Computed values

Calculations on the reaction SiCl(CH3)3* → Si(CH3)3* + Cl* on Ru(0001) with harmonic transition-state theory on optB88-vdW//rev-vdW-DF2 (remark: the same calculation in rev-vdW-DF2 missed its lab check on barriers) yield a log10 of the forward rate constant in s⁻¹ (200 °C) of 5.4, a log10 of the forward rate constant in s⁻¹ (300 °C) of 6.6, a log10 of the forward rate constant in s⁻¹ (400 °C) of 7.4, a log10 of the backward rate constant in s⁻¹ (300 °C, per site at unit coverages) of -0.9 and a log10 of the reaction probability per collision from the gas (300 °C) of -2.8.